We ran optB86b-vdW on In on the Mg site in Pd9HfMg2 in P4/mmm, No. 123 (substituted fraction x = 1/4) and found that its density of states within about 0.4 eV of the Fermi energy is 0.755 states/eV per atom. We ran r²SCAN on Al6Cu2Ru3Co in I4mm, No. 107 (remark: doubtful: the average over energy may be far from the value at the Fermi level itself, and can even change the other way) and found that its density of states within about 0.4 eV of the Fermi energy is 0.304 states/eV per atom. We ran r²SCAN on Ta on the Ti site (next to 1 Ti, 12 V and 3 Zr) in ordered Zr0.25Ti0.75V2 in P3m1, No. 156 (substituted fraction x = 1/9) and found that its density of states within about 0.4 eV of the Fermi energy is 1.611 states/eV per atom. We ran PBEsol on Si substituting for Ir in NbIr3 in Pm-3m (1 in 24) and found that its density of states within about 0.4 eV of the Fermi energy is 0.396 states/eV per atom. We ran PBEsol+SOC on SnLa6Mg in P4/mmm, No. 123 and found that its density of states within about 0.4 eV of the Fermi energy is 1.273 states/eV per atom. We ran LAK on Al on the Cu site in infinite-layer CuSrO2 (25% Al doping) (remark: doubtful: the average over energy may be far from the value at the Fermi level itself, and can even change the other way) and found that its density of states within about 0.4 eV of the Fermi energy is 0.139 states/eV per atom. When Al2NiRu4Ge3 in Cm, No. 8 is calculated with r²SCAN+rVV10, the density of states within about 0.4 eV of the Fermi energy is 0.372 states/eV per atom. When Sn2NbZrTe8 in Pm, No. 6 is calculated with LDA, the density of states within about 0.4 eV of the Fermi energy is 0.505 states/eV per atom.